Simulation summary

Crystal & Symmetry & Theory & Energy of formation [eV/atom] \\
\hline
C$_{17}$H$_{16}$O$_{2}$S & P-1, no. 2 & r2SCAN+rVV10 & -0.1 \\